Simulation summary

## Sc$_3$Zn$_2$Ga (P$\bar{3}$m1, no. 164), +1.6% isotropic strain within the (0001) plane
PET-OMat-S (machine-learned potential) results
energy relative to the unstrained structure: 5.500 meV per atom
mean in-plane stress σ$_∥$ (positive = tensile): 2.828 GPa